DFT results

Within DFT (PBEsol), the diamond-cubic Ge(111) surface (H-terminated 16.6 Å slab) is found to have an electron affinity of 4.27 eV. Within HSE06@PBE, the trigonal NbLiO3(11-20) surface (7.6 Å slab) is found to have an electron affinity of 3.63 eV. In the lab, NbLiO3 (R3c) shows an electron affinity of 1.5 eV. Within hybrid DFT (HSE06), the HfNb2O6(001) surface (No. 136) (9.0 Å slab) (remark: doubtful: the cells may differ in a second way, such as a distortion that only some of them made, so their differences needn't come from the stated change) is found to have an electron affinity of 3.14 eV. Within DFT (PBE), the Si3CSn2(100) surface (No. 44) (11.2 Å slab) is found to have an electron affinity of 4.55 eV. the wurtzite AlP(11-20) surface (9.7 Å slab) was studied in HSE06@PBE, where its electron affinity equals 3.65 eV. the chalcopyrite GaCuSe2(110) surface (No. 122) (12.0 Å slab) was studied in HSEsol, where its electron affinity equals 4.19 eV. As measured, GaCuSe2 (I-42d) has an electron affinity of 4 eV. the Zn2SSe(11-20) surface (No. 156) (7.8 Å slab) was studied in DFT (LDA), where its electron affinity equals 3.88 eV. Within DFT (r2SCAN), the (100) surface of Mg4ZnO5 (C2/m) (4.3 Å film) is found to have an electron affinity of 3.67 eV. Within HSE06@PBE, the Ca2SbBr(11-20) surface (No. 187) (10.6 Å slab) is found to have an electron affinity of 2.68 eV. the zinc-blende MgO(110) surface (4.9 Å slab) was studied in HSE06@PBE, where its electron affinity equals 2.53 eV. Measurements on MgO (Fm-3m) find an electron affinity of 1 eV. the Al2O3(010) surface (No. 58) (9.7 Å slab) was studied in HSE06@PBE, where its electron affinity equals 3.90 eV. Experiment gives Al2O3 (amorphous) an electron affinity of 3 eV. The (100) surface of PbSn4SeTe4 (I4mm) (9.0 Å film) was studied in DFT (PBE), where its electron affinity equals 4.01 eV. the CuAgS(010) surface (No. 63) (10.1 Å slab) was studied in DFT (PBEsol), where its electron affinity equals 4.56 eV. Within DFT (r2SCAN), the La3SiI5(010) surface (No. 2) (8.7 Å slab) is found to have an electron affinity of 3.30 eV. Within SCAN, the layered hexagonal AlN(0001) surface (10.5 Å slab) is found to have an electron affinity of 1.74 eV. When AlN (phase not stated) is measured, the electron affinity is 1.9 eV (clean surface, approximate). The (100) surface of HfO2 (Pca21) (7.8 Å film) was studied in HSE06@PBE, where its electron affinity equals 2.52 eV. When HfO2 (phase not stated) is measured, the electron affinity is 2.5 eV. A free-standing 2D crystal of GaInSSe (No. 8) (2-layer-thick film) was studied in HSE06@PBE (remark: doubtful), where its electron affinity equals 3.96 eV. Within HSE06@PBE, the Cd2SSe(11-20) surface (No. 156) (4.2 Å slab) is found to have an electron affinity of 3.55 eV. the GeSiO4(010) surface (No. 9) (13.3 Å slab) was studied in DFT (PBEsol), where its electron affinity equals 4.91 eV. Within DFT (PBE), a film with its surfaces parallel to the (001) planes of RbBH4 (~10 Å thick, indexed on the ordered crystal's axes, outermost H replaced by F) is found to have an electron affinity of 1.06 eV. Within DFT (LDA), a free-standing 2D crystal of PbSiAsSb (No. 160) (1 monolayer) (remark: doubtful) is found to have an electron affinity of 4.51 eV. Within PW91, the Bi2Ni2TiMg(11-20) surface (No. 160) (4.3 Å slab) is found to have an electron affinity of 3.87 eV. Within DFT (r2SCAN), the GaAlN2(100) surface (No. 115) (4.7 Å slab) is found to have an electron affinity of 3.73 eV. the CoCuSr4N4(100) surface (No. 12) (6.2 Å slab) was studied in DFT (PBEsol), where its electron affinity equals 1.91 eV.